Crystal  Space group  System  Method  Calculated band gap E$_g$ [eV]
Br1 Cl2 Rb1  No. 166  -  hybrid DFT (HSE06)  3.72
Be1 Mg3 S2 Se1 Te1  No. 8  +1.6% axial strain in the [010] direction  GLLB-SC  4.74